Calculated properties

Calculations on Cu3MoTe4 (space group P-43m) with r²SCAN+rVV10 yield a Cu–Te nearest-neighbor distance of 2.57 Å and a Mo–Te nearest-neighbor distance of 2.62 Å.

Calculations on MgV4O8 (space group C2) with r²SCAN+U yield a hole effective mass at 17° from the normal to the ab plane of 20 mₑ, a hole effective mass along the b axis of 25 mₑ and a hole effective mass mh* at 17° from [100] of 46 mₑ.

Calculations on C22H20CoN6O10 (space group P-1) with r²SCAN+rVV10 shifted to the HSE06 gap yield a RI (long-wavelength limit) of 1.75, a high-frequency relative permittivity of 3.06, an index of refraction at 589 nm of 1.79, a long-wavelength birefringence of 0.492, an optical birefringence at 589 nm of 0.549 and an Abbe coefficient of 25.

Calculations on Al5Sb3Te3 (space group Pmm2) with r²SCAN+rVV10 yield an elastic shear modulus of 23.2 GPa, a Young's modulus E of 58.6 GPa, a Poisson coefficient of 0.26, a mass density of 4.36 g/cm3, a B of 41.3 GPa and an A^U of 0.94.

Calculations on Y3GeN2 (space group P63/mmc) with r²SCAN yield an elastic stiffness C11 of 229 GPa, an elastic stiffness C12 of 67.3 GPa, an elastic stiffness C13 of 73.1 GPa, an elastic stiffness C33 of 239 GPa and an elastic stiffness C44 of 85.0 GPa.

Calculations on Fe2Rh5Ir2 (space group P-1) with r²SCAN yield a D(EF) with spin-orbit interaction of 1.05 per eV per atom and an E_coh (SOC) of 5.42 eV atom⁻¹.

Calculations on La2Rh4Sb3As (space group P-4m2) with r²SCAN yield a heat of formation of -0.97 eV atom⁻¹.

Calculations on the 193Ir Mössbauer spectrum of BaIrSnGe2 (space group I4mm) with r²SCAN yield an isomeric shift of iridium referred to Ir metal of -0.16 mm/s.

With r²SCAN, we obtain for Ba2Au3Sb (space group Fmmm) an electron occupation of the 5p subshell per barium atom of 6.0, a band center ε_5p − EF of occupied Ba states of -13.92 eV, an electron occupation of the 5d subshell per gold atom of 9.8, a band center ε_5d − EF of occupied Au states of -4.41 eV, an electron occupation of the 5s subshell per antimony atom of 1.8 and a band center ε_5s − EF of occupied Sb states of -9.23 eV.

Calculations on Rb2UI2Br4 (space group C2/m) with r²SCAN+U yield a U magnetic moment of 1.97 Bohr magnetons.

With r²SCAN, we obtain for VWCo6 (space group P-6m2) a saturation magnetic polarisation Js of 0.38 T and a spin polarization ratio at the Fermi level of -46 %.

Calculations on Y5Ge2Sb (space group I4/mcm) with r²SCAN yield a saturation magnetic polarisation Js of 0.11 T and a spin polarization ratio at the Fermi level of 65 %.